{"formula": "tetragonal Y2VAsO8", "sg": "I-4", "xc": "AM05", "remark": "doubtful: it includes the strain energy of another functional's geometry", "mixing energy relative to YVO4 and YAsO4 in the I41/a structure [meV/atom]": -1.944}